PBEsol gives Ge1 Si7 Ta4 [P4mm] a density of states within about 0.4 eV of the Fermi level of 0.281 states/eV per atom, a shear modulus (Hill average) of 151.0 GPa, a Young's modulus (Hill average) of 357.8 GPa, an elastic constant C11 of 429.0 GPa, an elastic constant C12 of 4.82 GPa and an elastic constant C13 of 107.4 GPa.
WC predicts that SiGe [P-6m2] has a volume of 21 Å³/atom.
DD-r2SCANH gives Al1 B2 Ga1 N4 [R3m] a calculated band gap of 4.7 eV.
r2SCAN+rVV10 predicts that SnGe2Br6 [C2/m] has a mean electron mass of 0.40 m_e.
r2SCAN predicts that Hf1 Mo3 Nb2 [Cmmm] (constrained to the TiNb₂Mo₃ lattice) (remark: without LO-TO splitting) has a top optical phonon of 249 cm-1.
PET-OMat-S (machine-learned potential) gives Mo2 Ti1 [Cmmm] a bulk modulus of 191 GPa.
r2SCAN+SOC predicts that C1 Mo1 N1 Ti1 [R3̄m] has a calculated band gap of 0.0 eV.
mBEEF gives K2 Na1 Sb1 [F4̄3m] a hole mass (harmonic mean over directions) of 0.487 m_e.
r2SCAN gives Fe1 V2 [Cmcm] a volume of 12 Å³/atom.
HSE06 gives CaCu2AgZn2 [P-3m1] (remark: without LO-TO splitting) a top optical phonon of 192 cm-1.
LDA predicts that VWIrNi [Pmmm] has a volume of 13 Å³/atom.
PBEsol+DMFT predicts that Ca1 Cu1 Ge2 Mn1 [I4̄m2] has a largest lasting moment of a d shell in the paramagnet of 3.247 μB and a largest instantaneous moment of a d shell of 3.446 μB.
r2SCAN+D3(BJ)-ATM predicts that Hf1 O6 Pt1 Sr2 [C2/m] has a calculated smallest direct gap of 2.241 eV.
MACE-MPA-0 (machine-learned potential) predicts that Cu1 In1 S4 Si1 [I4̄] has a bulk modulus of 42 GPa.
SevenNet-0 (machine-learned potential) predicts that TiGaSi [Cmcm] (-2.4% biaxial strain in the (001) plane) has a lowest optical phonon at the zone centre (negative if imaginary) of 62.90 cm⁻¹.
MACE-MPA-0 (machine-learned potential) gives Au1 Ga1 Te2 [I4̄2d] (under uniaxial strain of +2.4% in the [110] direction) a volume of 31 Å³/atom.